1. α′-InAg3 (space group Pm-3m, No. 221), +1.12% shear, axes [001] and [110]: r2SCAN+SOC density of states within about 0.2 eV of the Fermi level 0.289 states/eV per atom, mean Fermi velocity 12.59 10⁵ m/s, energy relative to the unstrained cell 0.013 meV/atom, shear stress 0.166 GPa
2. hexagonal Sc2SeP (space group P6_3/mmc, No. 194): r2SCAN meta-GGA density 4.220 g/cm³, mean distance to the nearest neighbour 2.653 Å, lattice constant a 3.773 Å, lattice constant c 12.76 Å, mean distance from the P site to its 6 nearest neighbours 2.604 Å
3. tetragonal NbRb2SeBr4Cl (space group I4mm, No. 107): r2SCAN meta-GGA highest zone-centre vibration of the computed cell 344.8 cm⁻¹, energy of mixing from Rb2NbSeCl5 and Rb2NbSeBr5 in the I4mm structure 6.580 meV/atom
4. cubic YScPtPd intermetallic (space group F-43m, No. 216): MS2 density of states within about 0.2 eV of the Fermi level 0.573 states/eV per atom, mean Fermi velocity 6.423 10⁵ m/s
5. monoclinic SnCaSi2O7 (space group C2, No. 5): rigid-ion Morse (force field) volume 12.3 Å³/atom
6. monoclinic InGaAl4P2Bi4 (space group Cm, No. 8): DFT (PBEsol) shear modulus (Hill average) 26.36 GPa, Young's modulus (Hill average) 67.45 GPa, Poisson's ratio (Hill average) 0.279, longitudinal speed of sound in a polycrystal 3.852 km/s, transverse speed of sound in a polycrystal 2.131 km/s, elastic Debye temperature 231.8 K
7. tetragonal MnPt2Ga intermetallic (space group P4/mmm, No. 123): BLYP (remark: not the ground state; doubtful: it includes the strain energy of another functional's geometry) formation energy -0.42 eV/atom
8. tetragonal ZrNb2Mo3 intermetallic (space group P4/mmm, No. 123): PET-OMAD-S (machine-learned potential) (remark: without LO-TO splitting) highest zone-center phonon 237 cm-1
9. tetragonal IrRu intermetallic (space group I4_1/amd, No. 141): MS-B86bl density of states within about 0.2 eV of the Fermi level 0.879 states/eV per atom, mean Fermi velocity 6.668 10⁵ m/s
10. MgZn4Se2Te3 (space group R3m): r2SCAN meta-GGA volume 27.1 Å³/atom
11. WSi2 (space group Fddd): r2SCAN meta-GGA lowest optical phonon at the zone centre (negative if imaginary) 168.9 cm⁻¹
12. tetragonal barium scandium oxide Ba3Sc2O7 (space group I4/mmm, No. 139): optB86b-vdW volume 15.6 Å³/atom
13. rhombohedral Al3Ga4NP6 (space group R3m, No. 160): SevenNet-0 (machine-learned potential) (remark: without LO-TO splitting) highest zone-center phonon 514 cm-1
14. orthorhombic yttrium scandium indium nitride Y2ScInN4 (space group Cmmm, No. 65): DFT (PBEsol) transverse speed of sound in a polycrystal 4.334 km/s, elastic Debye temperature 605.1 K
15. trigonal CoPdNi2In intermetallic (space group P3m1, No. 156): SCAN magnetic moment 0.55 μB/atom
16. monoclinic calcium lutetium tungsten oxide Ca2LuWO6 (space group C2/m, No. 12), same cell size and shape as Sr2LuWO6: DFT (PBEsol) computed band gap 0.00 eV